When thermal ALD of NiSi₂ on a silicon-terminated NiSi₂(111) substrate with bis(cyclopentadienyl)nickel as the precursor followed by SiH₃Cl as the co-reactant (doses: 10 Pa for 2 s then 100 Pa for 10 s, with 5 s purges) is calculated with a mean-field microkinetic model on optB88-vdW//rev-vdW-DF2 (worse than guessing on published processes) (remark: this model missed its lab check; growth from the precursor alone may be false; the model has no sink for the precursor's carbon, so any that stays limits growth; some by-products' volatility is assumed; saturation is unsure, as dense layers rebuild the surface; self-limited growth), the net growth per cycle (GPC) of Ni at 300 °C is 4.2 atoms/nm², the net growth per cycle (GPC) of Si at 300 °C is 8.5 atoms/nm², the net growth per cycle (GPC) of Ni at 400 °C is 3.9 atoms/nm² and the net growth per cycle (GPC) of Si at 400 °C is 7.8 atoms/nm².

When Ni(CH₂CHCH₂)₂/SiH₃N(CH₃)₂ thermal ALD of NiSi (Ni(CH₂CHCH₂)₂ dosed first) on Ni/Si-terminated NiSi(111) (doses: 10 Pa for 2 s then 100 Pa for 10 s, with 5 s purges) is calculated with a mean-field microkinetic model on rev-vdW-DF2 (worse than guessing on published processes) (remark: this model missed its lab check; growth from the precursor alone may be false; the model has no sink for the precursor's carbon, so any that stays limits growth; no growth of NiSi, with solid C favoured; that may be false, as this functional puts deposition too far uphill; not yet steady), the net growth per cycle (GPC) of Ni at 100 °C is 0.00 atoms/nm² and the net growth per cycle (GPC) of Si at 100 °C is 0.026 atoms/nm².